First-principles data

compound	symmetry	case	experiment	functional	remark	result
CsRbTe	P4/nmm, No. 129	-	-	r2SCAN	-	elastic constant C44 4.19 GPa; Poisson's ratio (Hill average) 0.326; longitudinal speed of sound in a polycrystal 2.277 km/s; transverse speed of sound in a polycrystal 1.156 km/s; elastic Debye temperature 100.8 K
AgCNO	P2$_{1}$/m, No. 11	point defect Ge$_\text{Ag}$, on 1 of 8 sublattice sites	-	rVV10	-	calculated gap between filled and empty levels 0.051 eV
AgAuZr$_{2}$	P4/mmm, No. 123	(110) slab, 4.3 Å thick film	-	PET-OMat-S (machine-learned potential)	-	surface energy 1.33 J/m²
Zr2V3Pt	P63/mmc	neutral Pt-on-Zr antisite, 36-atom cell, from the pure elements	-	optB88-vdW	doubtful: it includes the strain energy of another functional's geometry	defect formation energy -0.13 eV
Ir$_{4}$SrY	F$\bar{4}$3m, No. 216	point defect Zr$_\text{Y}$, on 1 of 4 sublattice sites	-	mBEEF	-	density of states within about 0.4 eV of the Fermi level 0.750 states/eV per atom
chalcopyrite ZnGeSb2	I-42d	-	-	LDA	doubtful: it includes the strain energy of another functional's geometry	energy of formation 0.03 eV per atom
AuClO	R$\bar{3}$, No. 148	point defect Cl$_\text{Au}^{×}$, supercell size: 36 atoms, reference: pure elements	-	PBEsol	-	defect formation energy 1.72 eV
SnGe2Si3C2	Pm	-	-	LDA	doubtful: it includes the strain energy of another functional's geometry	energy of formation 0.62 eV per atom
Li$_{5}$NaO$_{6}$	R32, No. 155	-	-	MACE-MPA-0+D3(BJ) (machine-learned potential)	doubtful: the cell and its end members may not have kept one structure	energy of mixing from LiO and NaO in the P-6m2 structure 54.42 meV/atom
beta-Cl$_{3}$Tc	-	point defect V$_\text{Cl}^{×}$ (site 2 of 2), 32-atom host supercell	-	HSE06	doubtful: a missing or small moment may come from starting with too little spin, or none	density of states within about 0.4 eV of the Fermi level 0.222 states/eV per atom
RbSbSr	P4/nmm, No. 129	(101) slab, 9.3 Å thick film	-	rSCAN	-	electron affinity 1.66 eV
Ir$_{2}$PdSn$_{4}$	R$\bar{3}$m, No. 166	-	-	r2SCAN+D3(BJ)-ATM	-	calculated band gap 0.00 eV
Ni2SnAs	Pmmn	(001) surface, 13.0 Å film	-	HSE06	doubtful: it includes the strain energy of another functional's geometry	surface energy 1.12 J/m²
Ge$_{3}$Si	Cmcm, No. 63	point defect Cu$_\text{i}^{×}$, 32-atom host supercell	-	r2SCAN	-	largest shift of a host atom 0.063 Å
AlRh$_{3}$Zn$_{2}$	Cmmm, No. 65	-	-	PET-OMAD-S (machine-learned potential)	without LO-TO splitting	top optical phonon 325 cm⁻¹
L21 AlCo$_{2}$Ti	-	point defect W$_\text{Ti}$, 12.5% W substitution	-	PBEsol+DMFT	-	largest lasting moment of a d shell in the paramagnet 0.416 μB; largest instantaneous moment of a d shell 1.581 μB
Ag$_{2}$CuSnTe$_{4}$	I$\bar{4}$2m, No. 121	point defect Sn$_\text{Cu}^{×}$, 32-atom host supercell	-	BEEF-vdW	-	density of states within about 0.4 eV of the Fermi level 0.316 states/eV per atom
Sr3Nb2O8	R-3m	-	-	MS2	-	energy of formation -2.95 eV per atom
Ga$_{5}$PtRh$_{4}$	P4/mmm, No. 123	-	-	HISS	-	calculated band gap 0.00 eV
GeNbNi	I4/mmm, No. 139	-	-	PET-OMat-S (machine-learned potential)	-	lowest optical phonon at the zone centre (negative if imaginary) 117.2 cm⁻¹
CaMgP$_{4}$Si$_{2}$	I$\bar{4}$, No. 82	(100) slab, 6.3 Å thick film	-	HSE06	-	ionization potential 5.87 eV
Heusler AlPd$_{2}$Ti	-	point defect Mo$_\text{Ti}$, on 1 of 8 sublattice sites	-	LDA	-	density of states within about 0.4 eV of the Fermi level 0.792 states/eV per atom
Sc3NiZn2	Cmmm	-	-	PBEsol	-	elastic Debye temperature 372.2 K
RhCo2	Fd-3m	neutral Rh-on-Co antisite, 24-atom cell	-	PBEsol	-	mean outward shift of the defect site's first shell of neighbours 0.053 Å; largest shift of a host atom 0.059 Å
Ca2SnO4	Pbam	Au substituting for Sn, 1 in 4	undoped Ca2SnO4 (Pbam): band gap 5.05 eV	HSE06	doubtful	calculated widest gap near the Fermi level 1.611 eV
AgRb$_{2}$Se$_{4}$V	Fddd, No. 70	point defect Hf$_\text{V}$, on 1 of 4 sublattice sites	-	r2SCAN	-	lattice constant a 6.067 Å; lattice constant b 13.94 Å; lattice constant c 24.33 Å; mean distance from the doped site to its 4 nearest neighbours 2.509 Å; change in volume per atom 2.165 %
Mn4Al3Zn	I4/mmm	-	-	r2SCAN	-	calculated band gap 0.00 eV
β-Ga2O3	C2/m	As substituting for Ga (4-fold site), 1 in 12	undoped Ga2O3 (C2/m): band gap 4.9 eV (bulk)	r2SCAN	-	calculated widest gap near the Fermi level 2.139 eV; calculated gap between filled and empty levels 2.139 eV
DyGdO$_{8}$V$_{2}$	I$\bar{4}$m2, No. 119	-	-	PBE0	-	net moment 1.00 μB per atom
AgMgO$_{6}$Se$_{2}$	C2/m, No. 12	point defect Bi$_\text{Se}$, on 1 of 6 sublattice sites	-	AM05	doubtful: it includes the strain energy of another functional's geometry	substitution energy 0.39 eV
Ag$_{4}$Au	-	thin (110)-oriented layer, slab thickness ca. 9 Å, Miller indices {210} in the underlying cubic lattice, In substitution at the outermost Ag positions	-	HSEsol	doubtful	density of states within about 0.2 eV of the Fermi level 0.372 states/eV per atom
Al$_{2}$CaSe$_{4}$	Cccm, No. 66	point defect Si$_\text{Al}$, on 1 of 12 sublattice sites	-	r2SCAN	-	lattice constant a 6.253 Å; lattice constant b 10.68 Å; lattice constant c 10.68 Å; mean distance from the doped site to its 4 nearest neighbours 2.442 Å; change in volume per atom 0.169 %